{"formula": "W adatom on free-standing 1L 1H-MoTe2 with one top-face Te atom exchanged for O", "case": "adsorbed from below", "xc": "r2SCAN+rVV10", "remark": "this method missed its lab check", "out-of-plane position relative to the sheet center plane [angstrom]": -3.41}